Formula	System	Theory	Remark	Result
bare RuAl(110)	ordered monolayer of the thiol C6H6S (R-SH → RS* + ½ H2, R = phenyl), 3.19 molecules per nm², 2 per cell	optB88-vdW on rev-vdW-DF2 geometries	not checked against measurements; r2SCAN+rVV10's magnetism here may be an artefact; a ring has leant over, and binds through its carbons	SAM formation energy per molecule vs the unfunctionalized surface and gas-phase precursor (negative if exothermic) -2.64 eV
bare β-Mo₂N(001)	ordered monolayer of the carboxylic acid C9H18O2 (R-COOH → RCOO* + ½ H2, R = octyl), 3.69 molecules per nm², 2 per cell	rev-vdW-DF2	not checked against measurements; r2SCAN+rVV10's magnetism here may be an artefact; the uncoated surface has a lower, rebuilt form	SAM formation energy per molecule vs the unfunctionalized surface and gas-phase precursor (negative if exothermic) -2.90 eV; areal reaction energy ΔE/A (uncoated surface and gas as reference, ΔE < 0 favorable) -10.7 eV/nm²
clean Cu(110)	ordered monolayer of the thiol C10H5F17S (R-SH → RS* + ½ H2, R = 1H,1H,2H,2H-perfluorodecyl), 3.19 molecules per nm², 2 per cell	r²SCAN+rVV10 on rev-vdW-DF2 geometries	not checked against measurements; without the metal adatoms that real thiolates bind; a thicker slab binds a little more weakly	SAM formation energy per molecule vs the unfunctionalized surface and gas-phase precursor (negative if exothermic) -2.59 eV
clean TiN(100) surface	ordered monolayer of the thiol C6HF5S (R-SH → RS* + ½ H2, R = pentafluorophenyl), 2.8 molecules per nm², 1 per cell	optB88-vdW on rev-vdW-DF2 geometries	not checked against measurements	SAM formation energy per molecule vs the unfunctionalized surface and gas-phase precursor (negative if exothermic) -1.98 eV